Computed values

Bi$_4$AuPd(010) in P2$_1$/c, no. 14, 13.6 Å thin film | r²SCAN | surface formation energy: 0.38 J m-2
AgFeSc$_2$ in P4/mmm, no. 123 | PET-OMat-S (machine-learned potential) | heat of formation: -0.25 eV atom⁻¹